1. Sb8Te3S9, sheet: DFT-PBE energy of mixing from Sb2Te3 and Sb2S3 as such sheets 29.98 meV/atom
2. Sb₂Te₂S, isolated sheet: DFT (LDA) energy of mixing from Sb2Te3 and Sb2S3 as such sheets 25.98 meV/atom